Computed values

When a neutral H interstitial in Sr2TeBr2 (space group R-3m) (35-atom cell) is calculated with HSE06+D3(BJ) (remark: doubtful), the calculated largest eigenvalue gap in the neighborhood of the Fermi level is 1.818 eV.

We ran PET-OMat-S (machine-learned potential) on a neutral Tl-on-Te antisite (site 2 of 2) in Tl2Cu2GeTe4 (space group Fmm2) (36-atom cell, from the pure elements) and found that its energy of formation is 0.84 eV.

We ran rVV10 on Pt substituting for Sn in ZrSnS2Se2 (space group C2/m) (1 in 6) and found that its substitutional energy is 0.05 eV.

When the (010) surface of Pt3SSe3Te2 (space group Cm, monoclinic) (t_film = 5.8 Å) is calculated with DFT (r2SCAN), the density of states within about 0.2 eV of the Fermi energy is 0.347 states/eV per atom.

We ran r2SCAN+rVV10 on RbKMg2BiSb (space group Imm2) and found that its conduction-band effective mass is 0.13 mₑ.

We ran DFT (PBEsol) on InGa5Al2As8 (space group C2) and found that its conduction-band effective mass is 0.04 mₑ.

We ran DFT (r2SCAN) on a neutral W vacancy in V2W (space group I4/mmm) (27-atom cell) and found that its mean outward relaxation of the nearest neighbours around the defect is -0.082 Å and its largest host-atom relaxation distance is 0.082 Å.

When the (100) surface of Ra2TeF2 (space group I4/mmm, tetragonal) (t_film = 8.9 Å) is calculated with r2SCAN+D3(BJ)-ATM, the surface formation energy is 0.80 J/m^2.

We ran r2SCAN+SOC on the (010) surface of PbSnS2 (space group C2/m) (4.1 Å film) (remark: doubtful: it includes the strain energy of another functional's geometry) and found that its surface formation energy is 0.12 J/m^2.

We ran SCAN+rVV10 on Mg2Pb3Se3Te2 (space group Imm2) and found that its calculated bandgap is 1.01 eV.

When Pt substituting for Ni in Hf4NiSi (space group I422) (1 in 4) is calculated with hybrid DFT (HSE06) (remark: doubtful: it includes the strain energy of another functional's geometry), the substitutional energy is -1.49 eV.

We ran r2SCAN+SOC on Au3Ag4Sn2 (space group C2/m, monoclinic) and found that its density of states within about 0.2 eV of the Fermi energy is 0.321 states/eV per atom.